Computed values

Q: What does PBEsol ΔSCF on r2SCAN geometries give for Sc on Al's site in zinc-blende AlAs (F-43m) (charge 0, atom: As with 3 Al at 2.44 to 2.45 Å and 1 Sc at 2.60 Å, 2.6 Å from the defect) (remark: such values missed their lab check; one k-point can split like atoms by about 0.3 eV)?
A: The As 3d XPS chemical shift relative to the defect-free host is -0.22 eV.